HSE06 gives a-HfO$_2$/a-In$_2$O$_3$ interface with a nearby oxygen vacancy (6.5 Å into the amorphous In2O3 from interface 1, total charge 0, reaction: the O vacancy + H2 → 2 H on its cations) (remark: one path at one site in one model; an end point may not be fully relaxed; the path dips below its end; not checked against measurements) an E$_{FS}$ relative to neutral site + H$_2$(g) of 0.51 eV. HSE06 gives ordinary Si–O bond in the vicinity of the interface of amorphous SiO$_2$ on amorphous InGaZnO$_4$ (0.1 Å into the amorphous InGaZnO4 from interface 2, total charge 0, reaction: Si-O + H2 → Si-H + H-O) (remark: one path at one site in one model; an end point may not be fully relaxed; the path dips below its end; the products have a lower arrangement; not checked against measurements) an E$_{FS}$ relative to neutral site + H$_2$(g) of 1.60 eV. HISS gives a-ZrO$_2$/a-Al$_2$O$_3$ interface with a nearby oxygen vacancy (0.1 Å into the amorphous Al2O3 from interface 1, total charge 0, reaction: the O vacancy + H2 → 2 H on its cations) (remark: one path at one site in one model; not checked against measurements) an E$_{FS}$ relative to neutral site + H$_2$(g) of -1.88 eV. HSE06 gives a near-interfacial O vacancy in the am-Al$_2$O$_3$/ZnO(11-20) heterostructure (0.5 Å into the amorphous Al2O3 from interface 1, total charge 0, reaction: the O vacancy + H2 → 2 H on its cations) (remark: one path at one site in one model; the products have a lower arrangement; not checked against measurements) an E$_{FS}$ relative to neutral site + H$_2$(g) of 0.00 eV. r2SCAN gives a regular In-O bond near the interface of amorphous Al2O3 on amorphous In3GaZn2O8 (3.3 Å into the amorphous In3GaZn2O8 from interface 2, total charge 0, reaction: In-O + H2 → In-H + H-O) (remark: one path at one site in one model; the bonds that change differ from those named; an end point may not be fully relaxed; the path dips below its end; not checked against measurements) an E$_{FS}$ relative to neutral site + H$_2$(g) of 0.56 eV. r2SCAN+rVV10 predicts that a regular Hf-O bond near the interface of amorphous HfO2 on amorphous InGaZn4O7 (0.9 Å into the amorphous HfO2 from interface 1, total charge 0, reaction: Hf-O + H2 → Hf-H + H-O) (remark: one path at one site in one model; an end point may not be fully relaxed; not checked against measurements) has an E$_{FS}$ relative to neutral site + H$_2$(g) of 1.42 eV. r2SCAN+rVV10 predicts that an O vacancy near the interface of amorphous Al$_2$O$_3$ on one-layer MoS$_2$ (1.5 Å into the amorphous Al2O3 from interface 1, total charge 0, reaction: the O vacancy + H2 → 2 H on its cations) (remark: one path at one site in one model; an end point may not be fully relaxed; may include a change elsewhere in the stack; not checked against measurements) has an E$_{FS}$ relative to neutral site + H$_2$(g) of -0.77 eV. RPBE gives a regular Hf-O bond near the interface of HfO2 on Si(001) (1.7 Å into the amorphous HfO2 from interface 1, the upper (001) face of Si against HfO2, total charge 0, reaction: among the atoms of Hf-O + H2, a step that breaks Si-O and H-H and forms Si-H, O-Hf and O-H) (remark: one path at one site in one model; an end point may not be fully relaxed; not checked against measurements) an E$_{FS}$ relative to neutral site + H$_2$(g) of 2.01 eV. RPBE gives an O vacancy near the interface of amorphous Al$_2$O$_3$ on bixbyite In$_2$O$_3$(001) (1.9 Å into the amorphous Al2O3 from interface 1, total charge 0, reaction: the O vacancy + H2 → 2 H on its cations) (remark: one path at one site in one model; not checked against measurements) an E$_{FS}$ relative to neutral site + H$_2$(g) of 0.47 eV. RPBE predicts that an O vacancy near the interface of monoclinic HfO$_2$(001) on amorphous SiO$_2$ (2.5 Å into the monoclinic HfO2 from interface 1, total charge 0, reaction: among the atoms of the O vacancy + H2, a step that breaks Hf-H and forms Hf-H and Hf-H) (remark: one path at one site in one model; the path dips below its end; the products have a lower arrangement; not checked against measurements) has an E$_{FS}$ relative to neutral site + H$_2$(g) of -0.27 eV. RPBE gives an O-vacancy defect near the Hf$_{0.5}$Zr$_{0.5}$O$_2$(100) (orthorhombic)/SiO$_2$ (amorphous) interface (0.7 Å into the orthorhombic Hf0.5Zr0.5O2 from interface 1, total charge 0, reaction: the O vacancy + H2 → 2 H on its cations) (remark: one path at one site in one model; the H2 is bound to the site; not checked against measurements) an E$_{FS}$ relative to neutral site + H$_2$(g) of -0.84 eV. HISS predicts that ordinary In–O bond in the vicinity of the interface of amorphous Al$_2$O$_3$ on amorphous InGaZnO$_4$ (3.3 Å into the amorphous InGaZnO4 from interface 2, total charge 0, reaction: In-O + H2 → In-H + H-O) (remark: one path at one site in one model; may include a change elsewhere in the stack; the products have a lower arrangement; not checked against measurements) has an E$_{FS}$ relative to neutral site + H$_2$(g) of 1.02 eV. HISS predicts that a-Al$_2$O$_3$/a-InGaZn$_4$O$_7$ interface with a nearby oxygen vacancy (6.7 Å into the amorphous InGaZn4O7 from interface 2, total charge 0, reaction: the O vacancy + H2 → 2 H on its cations) (remark: one path at one site in one model; the products have a lower arrangement; not checked against measurements) has an E$_{FS}$ relative to neutral site + H$_2$(g) of 0.42 eV. r2SCAN predicts that ordinary Zn–O bond in the vicinity of the interface of amorphous HfO$_2$ on amorphous InGa$_3$Zn$_2$O$_8$ (0.3 Å into the amorphous HfO2 from interface 1, total charge 0, reaction: Zn-O + H2 → Zn-H + H-O) (remark: one path at one site in one model; the bonds that change differ from those named; the end differs between HSE06 and r2SCAN; not checked against measurements) has an E$_{FS}$ relative to neutral site + H$_2$(g) of 0.60 eV. HISS gives an O vacancy near the interface of amorphous Al2O3 on β-Ga2O3(-201) (3.1 Å into the amorphous Al2O3 from interface 1, total charge 0, reaction: the O vacancy + H2 → 2 H on its cations) (remark: one path at one site in one model; not checked against measurements) an E$_{FS}$ relative to neutral site + H$_2$(g) of -1.05 eV.